gas-phase abstraction Al(CH3CH(CH3)O)(CH3)2 + CF3 → Al(CH3CH(CH3)O)(CH2)(CH3) + CHF3 / r2SCAN-D4//ωB97X-D3(BJ) / heat of reaction ΔH at 298 K -23.1 kJ/mol
gas-phase ligand exchange via proton transfer Al(CH3)2Cl + CH3C(O)OH → Al(CH3C(O)O)(CH3)Cl + CH4 / ωB97M-V//ωB97X-D3(BJ) / heat of reaction ΔH at 298 K -213.8 kJ/mol / molar Gibbs energy change on reaction at 100 °C and a pressure of 1 bar -195.3 kJ/mol / molar Gibbs energy change on reaction at 200 °C and a pressure of 1 bar -190.4 kJ/mol / molar Gibbs energy change on reaction at 300 °C and a pressure of 1 bar -185.5 kJ/mol / molar Gibbs energy change on reaction at 400 °C and a pressure of 1 bar -180.5 kJ/mol
gas-phase formation of Al(C2H5)Cl2 and C2H6 from Al(C2H5)2Cl and HCl by protonolysis / ωB97M-V//ωB97X-D3(BJ) / heat of reaction ΔH at 298 K -165.0 kJ/mol / molar Gibbs energy change on reaction at 100 °C and a pressure of 1 bar -168.1 kJ/mol / molar Gibbs energy change on reaction at 200 °C and a pressure of 1 bar -169.2 kJ/mol / molar Gibbs energy change on reaction at 300 °C and a pressure of 1 bar -170.0 kJ/mol / molar Gibbs energy change on reaction at 400 °C and a pressure of 1 bar -170.8 kJ/mol
CrO2Cl2 + SiF2 → CrO2(SiClF2)Cl (insertion, gas phase) / PBE0-D3(BJ)//ωB97X-D3(BJ) (remark: the same calculation in ωB97M-V missed its lab check on transition metals' reaction enthalpies; a species has a lower, rearranged form) / heat of reaction ΔH at 298 K -182.6 kJ/mol
gas-phase protolysis of the aluminum complex Al(CH3CH(CH3)O)(CH3O)(CH3) by CH3OH to give Al(CH3CH(CH3)O)(CH3O)2 + CH4 / PW6B95-D3(BJ)//ωB97X-D3(BJ) / heat of reaction ΔH at 298 K -130.5 kJ/mol
protolysis of Ti(CH3CH(CH3)O)4 by CH3OH in the gas phase, giving Ti(CH3CH(CH3)O)3(CH3O) and CH3CH(CH3)OH / PW6B95-D3(BJ)//ωB97X-D3(BJ) (remark: the same calculation in ωB97M-V missed its lab check on transition metals' reaction enthalpies) / heat of reaction ΔH at 298 K 4.8 kJ/mol
protolysis of Sb(N(CH3)2)3 by HCOOH in the gas phase, giving Sb(N(CH3)2)2(HCOO) and HN(CH3)2 / r2SCAN-D4//ωB97X-D3(BJ) / heat of reaction ΔH at 298 K -54.5 kJ/mol
gas-phase formation of TiH2F2 and HF from TiHF3 and H2 by protonolysis / PW6B95-D3(BJ)//ωB97X-D3(BJ) (remark: the same calculation in ωB97M-V missed its lab check on transition metals' reaction enthalpies) / heat of reaction ΔH at 298 K 207.0 kJ/mol
gas-phase abstraction Ru(cymene)(chd) + CH3 → Ru(cyclo[CH2CHCHCHCHCH])(cymene) + CH4, chd: 1,3-cyclohexadiene, cymene: p-cymene / PW6B95-D3(BJ)//ωB97X-D3(BJ) (remark: the same calculation in ωB97M-V missed its lab check on transition metals' reaction enthalpies) / heat of reaction ΔH at 298 K -91.0 kJ/mol
the gas-phase insertion TaCl5 + SiHCl → Ta(SiHCl2)Cl4 / CCSD(T)//ωB97X-D3(BJ) (remark: the same calculation in ωB97M-V missed its lab check on transition metals' reaction enthalpies; an atom bridges the metal and another atom in the product) / heat of reaction ΔH at 298 K -163.8 kJ/mol
the gas-phase ligand exchange SiCl(CH2CH3)(CH3)2 + Zn(C2H5)2 → SiCl(CH2CH3)2(CH3) + Zn(C2H5)(CH3) / ωB97M-V//ωB97X-D3(BJ) (remark: not checked against measurements) / heat of reaction ΔH at 298 K -11.2 kJ/mol / molar Gibbs energy change on reaction at 100 °C and a pressure of 1 bar -11.0 kJ/mol / molar Gibbs energy change on reaction at 200 °C and a pressure of 1 bar -10.7 kJ/mol / molar Gibbs energy change on reaction at 300 °C and a pressure of 1 bar -10.4 kJ/mol / molar Gibbs energy change on reaction at 400 °C and a pressure of 1 bar -10.0 kJ/mol
the gas-phase protolysis VCl4 + CH3CH(CH3)OH → V(CH3CH(CH3)O)Cl3 + HCl / PBE0-D3(BJ)//ωB97X-D3(BJ) (remark: the same calculation in ωB97M-V missed its lab check on transition metals' reaction enthalpies) / heat of reaction ΔH at 298 K -25.4 kJ/mol